First-principles data

Calculations on the copper nickel oxide Cu₂NiO₂ [R3̄m, no. 166] with HSE06 (remark: doubtful: it relaxed to a cell whose proportions differ from the given one's by over 8%) yield a calculated band gap E_g of 0.0 eV.

Calculations on MoSbBi [I4/mmm, no. 139] ((001) biaxial strain, ε = +1%) with HISS yield a calculated band gap E_g of 0.0 eV.